Simulation summary

MACE-MPA-0 (machine-learned potential) predicts that neutral H at an interstitial site in YTiSi [P4/nmm, No. 129] (24-atom supercell, referenced to the pure elements) has an energy of formation of -0.97 eV.
PBE+D3(BJ) gives a free-standing 2D crystal of As2Se3 [P21/c, No. 14] (2-layer slab) an E_vac − E_CBM of 3.98 eV.
LDA predicts that the (10-10) surface of hcp Cu [P63/mmc] (10.9 Å film) (remark: doubtful: it includes the strain energy of another functional's geometry) has a surface formation energy of 1.84 J/m^2. In the lab, Cu (Fm-3m) shows a mean surface energy of 1.7 J/m² (solid-vapor).
PBE gives a (100) slab of MgZnO2 [Pmn21, No. 31] (6.5-Å-thick slab) (remark: doubtful: it includes the strain energy of another functional's geometry) a surface formation energy of 1.31 J/m^2.
SevenNet-l3i5 (machine-learned potential) predicts that Ti2Ni2SiGe [Pmn21, No. 31] has a transverse acoustic velocity vT in polycrystalline form of 3.085 km/s and a Debye temperature ΘD from the average sound velocity of 431.3 K.
PBEsol predicts that a neutral Sn vacancy (site 3 of 3) in SnSiC2 [P3m1] (36-atom cell) (remark: doubtful: the moment doesn't fit the electron count, so bands are partly filled on this k-mesh) has a M_tot per cell of 2.248 μ_B and a highest spin magnetic moment among all atomic sites of 0.353 μ_B.
PBE+D3 gives a free-standing 2D crystal of NdOI [P4/nmm, No. 129] (number of layers: 1) a highest spin magnetic moment among all atomic sites of 3.272 μ_B.
WC predicts that a free-standing 2D crystal of Al2Cl5F has a calculated band gap of 5.30 eV.
LDA gives a (001) slab of rocksalt PbTe [Fm-3m, No. 225] (12.9-Å-thick slab) a calculated band gap of 0.91 eV. As measured, bulk PbTe (Fm-3m) has a band gap of 0.31 eV (direct).
PBE+D3 predicts that the (0001) surface of beta-Si3N4 [P63/m] (4.4 Å film) has an E_vac − E_CBM of 4.51 eV. Experimentally, Si3N4 (amorphous) has an electron affinity of 2.1 eV.
PBEsol gives Ti2AlN [P63/mmc, No. 194] an electronic DOS in a window of about ±0.4 eV centered on the Fermi energy of 0.444 states/eV per atom.
LDA gives Sb incorporated on the P sublattice in zincblende GaP [F-43m, No. 216] (substitution level 1/27) (remark: doubtful: it includes the strain energy of another functional's geometry) a substitution energy of 1.15 eV.
HSE06 gives Mg3MnTe4 [P-4m2] a calculated largest Eg near the Fermi energy of 3.152 eV, a calculated HOMO-LUMO gap of 3.152 eV and a highest spin magnetic moment among all atomic sites of 4.325 μ_B.
PBE+D3(BJ) gives a free-standing 2D crystal of Bi2Te3 [R-3m, No. 166] (3-layer slab) a mean nearest-neighbour distance of 3.099 Å, a thickness between the outermost atoms of 27.81 Å and an average spacing between neighboring layers of 10.14 Å.
r²SCAN gives a (11-20) slab of wurtzite CdTe (11.5-Å-thick slab) an ionisation energy of 5.63 eV. Experiment gives CdTe (F-43m) an ionisation energy of 5.9 eV (sum of gap and electron affinity).
r²SCAN gives a sheet of In4TeSe2S an E_mix (reference: In4Se3S and In4Te3S sheets of the same type) of 1.333 meV per atom.
PBEsol gives Sr2CaMgC4O12 [Pm, No. 6] a calculated band gap of 4.50 eV.
SCAN predicts that a (110) slab of Y2ScInN4 [P4mm, No. 99] (9.5-Å-thick slab) has an E_vac − E_CBM of 2.23 eV.
PBE predicts that a (100) slab of HfSnO4 [C2/m, No. 12] (15.8-Å-thick slab) has an E_vac − E_CBM of 4.30 eV.
PBE gives a (010) slab of Na2CoRuO4 [C2/m, No. 12] (6.1-Å-thick slab) a surface formation energy of 1.03 J/m^2.
LDA gives Ti incorporated on the Ga sublattice in MgScGaO4 [R3m, No. 160] (substitution level 1/4) (remark: doubtful: the moment doesn't fit the electron count, so bands are partly filled on this k-mesh) a M_tot per cell of 0.874 μ_B and a highest spin magnetic moment among all atomic sites of 0.573 μ_B.
HSE06@PBE gives a (100) slab of Te5Se [P2, No. 3] (11.6-Å-thick slab) a calculated direct gap Eg,dir of 0.891 eV.
PBE+D3(BJ) predicts that Sc incorporated on the vanadium sublattice in MoVS3Se [P3m1, No. 156] (substitution level 1/4) has an electronic DOS in a window of about ±0.4 eV centered on the Fermi energy of 0.378 states/eV per atom, a M_tot per cell of 0.000 μ_B and a highest spin magnetic moment among all atomic sites of 0.000 μ_B.
PBE predicts that Fe7Co5Pt2 [Cmmm, No. 65] has a V/N of 12.4 Å3/atom.